Calculated properties

Q: What does scalar-relativistic PBE0 give for the Fe–Sb pair (neutral atoms, isolated) (lowest-energy state found, zero impact parameter, as a function of c.m. collision energy) (remark: not checked against measurements)?
A: The distance of closest approach at 1000 eV is 0.616 Å and the distance of closest approach at 3000 eV is 0.4418 Å.

Task: estimate the rev-vdW-DF2 result for anti-bixbyite Zn3N2 (remark: not checked against measurements).
Answer: enthalpy of formation at 298 K from solid Zn and N2 gas at 1 bar (harmonic approximation) 0.030 eV atom⁻¹

Task: estimate the RPBE//r²SCAN+rVV10 result for the reaction Hacac → acac* + H* (by O-H scission; Hacac = acetylacetone (enol)) on clean (111) surface of platinum (1.07 nm² of surface per supercell) (remark: not checked against measurements; its electronic state is in doubt).
Answer: ΔEr for forming the adsorbed products from the non-interacting reactants 0.81 eV

Q: What does ωB97X-D3(BJ) give for gaseous GaF2(NH2)⁺ (doublet, cation of: amidodifluorogallium)?
A: The charge on the Ga atom from Hirshfeld population analysis (HPA) is 0.96 e, the Hirshfeld charge on each F atom is -0.22 e, the Hirshfeld partial charge on the amido ligand is 0.48 e, the Hirshfeld atomic spin population of gallium is 0.05, the Hirshfeld spin population per F atom is 0.00 and the Hirshfeld spin population ρs(amido) is 0.95.

Q: What does r²SCAN+rVV10 give for the reaction [C4H9S]* + TiCl4 → Cl* + [C4H9S]TiCl3* at a full inhibitor layer of butanethiol (bound by BuSH → C4H9S* + ½ H2; 5.6 per nm²) on bare TiN(100) (1.78 nm² cell) (remark: not checked against measurements; in the adsorbed product the ligand only bridges to the surface; other bonds change too; the reference layer relaxed to a lower form)?
A: The ΔEr for forming the adsorbed products from the non-interacting reactants is 1.25 eV.

Q: What does HSE06 give for a substitutional cobalt atom (Co_C) in cubic diamond (C) (lowest-energy structure taken separately for each charge)?
A: The ΔE^f (q = +1, EF = Ev, hydrostatic, ΔV/V0 = -1.5%) is 320 meV, the ΔE^f (q = +1, EF = Ev, hydrostatic, ΔV/V0 = +1.5%) is -311 meV, the change in defect formation energy at -2% biaxial strain in the (001) plane, most favorable orientation, charge state +1, Fermi level at the VBM is 887 meV, the change in defect formation energy at +2% biaxial strain in the (001) plane, most favorable orientation, charge state +1, Fermi level at the VBM is -481 meV, the strain-induced shift in formation energy for the lowest-energy defect orientation, uniaxial stress along [110], -1% strain, q = +1, EF = E_VBM is 234 meV and the strain-induced shift in formation energy for the lowest-energy defect orientation, uniaxial stress along [110], +1% strain, q = +1, EF = E_VBM is -121 meV.

Task: estimate the RPBE//rev-vdW-DF2 result for surface decomposition of CH2CHCHCH2* to CH2CHCHCH* + H* on the Si termination of TiSi2(111) in the C54 phase.
Answer: activation energy from the adsorbed reactant 1.12 eV and saddle-point energy with respect to the gaseous reactant 0.72 eV

Q: What does vdW-DF2 give for HfCl4 on Ru(0001) with one hcp-hollow O per four surface Ru atoms in a (2×2) arrangement (adsorbed without dissociation, 0.99/nm²) (remark: not checked against measurements)?
A: The adsorption energy, defined as E(adsorbate/surface) − E(surface) − E(free adsorbate) is -1.65 eV.

Task: estimate the RPBE//rev-vdW-DF2 result for *CH3C(CH)NCCH → *CH3C(C)NCCH + *H on the Co/Si-terminated CoSi(100) facet.
Answer: activation energy from the adsorbed reactant 1.48 eV

Task: estimate the harmonic transition-state theory on rev-vdW-DF2 result for the reaction Al(C2H5)(Cp)* → Al(Cp)* + C2H5* on Al-terminated Al3Ta(110) (remark: this method missed its lab check on barriers; no saddle was found on the path).
Answer: log10 kf(200 °C) in s⁻¹ 10.4, log10 kf(300 °C) in s⁻¹ 10.9, log10 kf(400 °C) in s⁻¹ 11.2 and common logarithm of the rate constant of the back reaction in s⁻¹ per site, at 300 °C and unit coverages 11.7

Task: estimate the r²SCAN result for an In atom (bonded to 5 O; 2.65 Å from the defect) at interstitial H (charge -1; as a hydroxyl; nearest metals Zn at 2.4 Å, In at 2.6 Å, In at 2.6 Å, Zn at 2.8 Å and In at 3.2 Å) in glassy InGaZnO4 (remark: not checked against measurements; a learned potential made the glass; it may ionize in a larger cell; metals trap two of the electrons, and in HSE06 such forms are almost never as stable as charge +1; includes a lasting rearrangement of the glass; without the cell's charged background, about 0.2 eV higher per unit of positive charge; with the core hole its sign may differ).
Answer: initial-state In 1s core-level binding energy shift relative to the In average in the defect-free film 0.12 eV and initial-state In 1s core-level binding energy shift relative to the same atom in the defect-free structure 0.29 eV

Task: estimate the RPBE//r²SCAN+rVV10 result for the reaction Mg(CH3COO)* + CH3COOH(g) → Mg(CH3COO)2* + H* (on O) at a top Mg atom (originally bonded to 5 O) on clean MgO(100) surface (periodic surface cell, 1.41 nm² in area) (remark: not checked against measurements; a state may be metastable).
Answer: ligand-uptake reaction energy -0.08 eV

Q: What does ωB97M-V//ωB97X-D3(BJ) give for the abstraction GeH4(g) + H(g) → GeH3(g) + H2(g)?
A: The Eckart transmission coefficient for the highest-energy transition state at 100 °C is 1.4, the Eckart transmission coefficient for the highest-energy transition state at 200 °C is 1.2, the Eckart transmission coefficient for the highest-energy transition state at 300 °C is 1.2 and the Eckart transmission coefficient for the highest-energy transition state at 400 °C is 1.1.

Task: estimate the HSE06 result for interstitial molecular H2 in amorphous In-Ga-Zn-O with In:Ga:Zn of 3:2:1 (averaged over sites adjacent to voids, EF at the CBM, relative to H2 gas) (remark: a learned potential made the glass; not checked against measurements).
Answer: formation energy of the 0 charge state without dissociation of H2 0.28 eV

Task: estimate the r²SCAN+rVV10 result for an Cu(110) substrate with a pseudomorphic Pd coating (3-monolayer film).
Answer: E_vac − EF 4.99 eV, minimum interatomic distance between the first monolayer and substrate Cu 2.58 Å, Bader charge per atom in the first layer -0.16 e, layer-resolved Hirshfeld spin moment per atom of the top layer, absolute value 0.00 μ_B and d-band center of the top layer relative to the Fermi level -1.87 eV

Task: estimate the optB88-vdW//rev-vdW-DF2 result for the reaction Cu(hfac)2* → Cu(hfac)* + hfac* on Cu(111) (hfac: hexafluoroacetylacetonate) (remark: this method puts whole depositions too far uphill).
Answer: ΔE_rxn (species adsorbed separately) 0.16 eV

Task: estimate the TASK on r²SCAN+rVV10 geometries result for 2H-WSe2 (P63/mmc) with As on 6.25% of the Se sites (2.0×10²¹ cm⁻³) (bulk layered crystal, periodic array of neutral dopants, at the undoped r2SCAN+rVV10 lattice, no spin-orbit coupling) (remark: not checked against measurements; the sampled k-points may miss some valleys).
Answer: valence band maximum relative to the Fermi level in the undoped crystal with the same hole density and a uniform neutralising background 0.468 eV

Q: What does transition-state theory with Eckart tunneling on ωB97M-V//ωB97X-D3(BJ) give for the gas-phase reaction Ru(cyclo[CHCHCHCHN])(EtCp) + Si(OH)4 → Ru(cyclo[CHCHCHCHN])(OSi(OH)3) + EtCpH (second reactant: a molecular model of a silanol, in a model with no Si-H; surface modeled: silica; EtCpH: 1-ethylcyclopentadiene) (remark: not checked against measurements)?
A: The log10 k at 100 °C (high-pressure limit, k in cm³ molecule⁻¹ s⁻¹) is -41.4, the log10 k at 200 °C (high-pressure limit, k in cm³ molecule⁻¹ s⁻¹) is -35.8, the log10 k at 300 °C (high-pressure limit, k in cm³ molecule⁻¹ s⁻¹) is -32.3 and the log10 k at 400 °C (high-pressure limit, k in cm³ molecule⁻¹ s⁻¹) is -29.9.

Q: What does transition-state theory on optB88-vdW//r²SCAN+rVV10 give for the reaction Ru(chd)(CO)3 → Ru(chd)(CO)2* + CO (Ru(chd)(CO)3 = tricarbonyl(1,3-cyclohexadiene)ruthenium) at a full inhibitor layer of (dimethylamino)trimethylsilane (bound by SiMe3(NMe2) + H* → SiC3H9* + C2H7N; 2.8 per nm²) on amorphous SiO2 with 4.1 OH per nm² (1.45 nm² cell, gas at 10 Pa) (remark: not checked against measurements; a product has no bond to the surface, and might desorb; from a constrained structure, not a true saddle; one patch of a glass that a learned potential made; the slab has a lower form; with estimated vibrations)?
A: The log10 of the net rate per site in s⁻¹ at 150 °C, ignoring competing reactions is -16.3, the log10 of the net rate per site in s⁻¹ at 250 °C, ignoring competing reactions is -13.2 and the log10 of the net rate per site in s⁻¹ at 350 °C, ignoring competing reactions is -11.1.

Task: estimate the detailed balance with unit sticking on r²SCAN+rVV10//rev-vdW-DF2 result for the CH(SiI3)CHCHCHCH ring adsorbed on the silicon-terminated (210) face of TiSi (axes ordered b < c < a) (remark: the same calculation in rev-vdW-DF2 missed its lab check on binding energies).
Answer: lg(k_des/s⁻¹) at T = 200 °C -3.1, lg(k_des/s⁻¹) at T = 300 °C 0.6 and lg(k_des/s⁻¹) at T = 400 °C 3.1

Q: What does r²SCAN+rVV10 give for SiMe3(NMe2) adsorbed on aminated monoclinic HfO2(001), with 3.8 bridging NH2 and 3.8 bridging OH per nm² (coverage 0.95 per nm², intact) (remark: the surface is metastable, as it has a lower form)?
A: The deformation energy of the surface is 0.01 eV, the deformation energy of the adsorbate is 0.02 eV, the adsorbate-surface interaction energy E_int at the adsorbed geometry is -0.74 eV and the non-local van der Waals contribution to the adsorption energy is -0.45 eV.

Task: estimate the dielectric-dependent range-separated hybrid r²SCAN result for an adatom of Cr on free-standing monolayer 2H-MoTe2 (remark: the same atoms are lower as another defect; such values missed their lab check).
Answer: transition level ε(+1/0) measured from the VBM 0.98 eV, transition level ε(+1/0) measured down from the CBM 0.93 eV and absolute (+1/0) transition level (vacuum level = 0) -4.42 eV

Q: What does HSE06 ΔSCF give for a C atom (bonded to 3 Si at 1.78 to 1.81 Å; 1.9 Å from the defect's centre; 1.2 Å into the 4H-SiC from the interface) at interstitial H (charge -1; 0.6 Å into the amorphous SiO2 from the interface) in a stack of SiO2 layer on the 4H-SiC(1-100) surface (remark: atoms' shifts narrowly missed their lab check; one small model of the interface; the H stays a proton, with its electrons on the stack's own atoms)?
A: The XPS binding-energy shift of C 1s from the same atom's defect-free value is -3.55 eV.

Q: What does r²SCAN+rVV10 give for the reaction H(g) + CH3* → CH2* + H2(g) (abstraction by a radical) at a surface C atom at a step's edge on otherwise H-covered 4H-SiC(0001) with bilayer steps (a neighbouring C bears H, 2.62 nm² cell) (remark: this method missed its lab check on barriers)?
A: The barrier height referenced to the adsorbed state is 0.18 eV, the ETS − E(separated reactants) is 0.12 eV, the activation energy of the reverse reaction starting from the adsorbed products is 0.68 eV and the ΔE‡_overall, largest rise from any state to a subsequent one, desorption step included is 0.18 eV.

Task: estimate the r²SCAN + spin-orbit coupling + Boltzmann transport result for Ni2In3 in P-3m1 (remark: the same calculation in r2SCAN missed its lab check).
Answer: phonon-limited electron mean free path at 295 K along the a axis, calculated as ρλ divided by the phonon-limited resistivity 20.0 nm, c-axis electron mean free path at 295 K, ρλ/ρph 20.8 nm, a-axis electron mean free path at 295 K (current-weighted average) 21.3 nm and λe along c (current-weighted, T = 295 K) 22.4 nm

Q: What does transition-state theory on RPBE//r²SCAN+rVV10 give for the reaction SiH3CH3(g) → SiH3* + CH3* (dissociative adsorption; SiH3 goes to the Si rest atom and CH3 to the Si adatom) at an adatom and the nearest rest atom (bare Si and bare Si) on clean Si(111)-2×2 with adatoms (simulation box cross-sectional area: 1.54 nm2) (remark: r2SCAN+rVV10 missed its lab check on barriers)?
A: The decadic logarithm of the rate of passage over the barrier (s⁻¹ per empty site) starting from gas at 1 Torr and 400 °C is -9.4, the decadic logarithm of the rate of passage over the barrier (s⁻¹ per empty site) starting from gas at 1 Torr and 600 °C is -6.9, the decadic logarithm of the rate of passage over the barrier (s⁻¹ per empty site) starting from gas at 1 Torr and 800 °C is -5.2 and the decadic logarithm of the rate of passage over the barrier (s⁻¹ per empty site) starting from gas at 1 Torr and 1000 °C is -4.1.

Task: estimate the r²SCAN+rVV10 result for the reaction HfCp(NMe2)3 → C11H22HfN3* + H* (by C-H scission; HfCp(NMe2)3 = (cyclopentadienyl)tris(dimethylamido)hafnium) at a full inhibitor layer of bis(dimethylamino)dimethylsilane (bound by SiMe2(NMe2)2 → SiC4H12N* + C2H6N*; 1.3 per nm²), less one molecule per cell, on bare W(110) (1.48 nm² cell) (remark: not checked against measurements).
Answer: ΔEr for forming the adsorbed products from the non-interacting reactants -2.77 eV

Task: estimate the harmonic transition-state theory on r²SCAN+rVV10//rev-vdW-DF2 result for RuF_ads → Ru_ads + F_ads on RuAl(100), Al-terminated (remark: the same calculation in rev-vdW-DF2 missed its lab check on barriers; an earlier saddle may be higher).
Answer: log10 kf(200 °C) in s⁻¹ 11.9, log10 kf(300 °C) in s⁻¹ 11.9, log10 kf(400 °C) in s⁻¹ 12.0 and common logarithm of the rate constant of the back reaction in s⁻¹ per site, at 300 °C and unit coverages 5.6

Task: estimate the LAK + Boltzmann transport with a constant relaxation time result for TaNiB in Cmcm (structure optimized with r2SCAN, axes chosen so that b > a > c) (remark: the same calculation in r2SCAN missed its lab check on Hall coefficients for a constant mean free path; a component's sign depends on the scattering that is assumed; so anisotropic that a polycrystal's value can lie far from the mean).
Answer: normal Hall coefficient at 295 K (low field along a, negative for n-type conduction) 4.67 ×10⁻¹⁰ m³/C, weak-field ordinary Hall coefficient at 295 K with the magnetic field along the b axis -0.141 ×10⁻¹⁰ m³/C, ordinary part of the weak-field Hall coefficient at 295 K for H//c (RH < 0 if electron-like) 1.53 ×10⁻¹⁰ m³/C and direction-averaged ordinary low-field Hall coefficient RH at 295 K (negative for electrons) 2.02 ×10⁻¹⁰ m³/C

Task: estimate the transition-state theory on ωB97M-V//PBE0-D3(BJ) result for the gas-phase reaction Mo(Me-amd)3 + H2 → MoH(Me-amd)2 + HMe-amd (Me-amd: N,N'-dimethylacetamidinato) (remark: not checked against measurements; oxidative addition wasn't searched).
Answer: log10(k′/s⁻¹), with k′ the pseudo-first-order rate constant at 100 Pa co-reactant and 200 °C -14.0, log10(k′/s⁻¹), with k′ the pseudo-first-order rate constant at 100 Pa co-reactant and 300 °C -11.0 and log10(k′/s⁻¹), with k′ the pseudo-first-order rate constant at 100 Pa co-reactant and 400 °C -8.9

Task: estimate the r²SCAN-D4//ωB97X-D3(BJ) result for the gas-phase DEA reaction BH2I + e⁻ → BH2⁻ + I (remark: not checked against measurements; a ground state's spin is unsure).
Answer: thermochemical threshold at 0 K 3.15 eV

Q: What does HSE06 give for Pt2Si3 in P63/mmc (r2SCAN-relaxed structure)?
A: The product of bulk resistivity and electron mean free path for current along a, with constant mean free path is 11.6 ×10⁻¹⁶ Ω m², the (ρ₀λ)_c, constant mean free path is 18.5 ×10⁻¹⁶ Ω m² and the constant-mean-free-path ρλ (harmonic mean over the three principal axes) is 13.2 ×10⁻¹⁶ Ω m².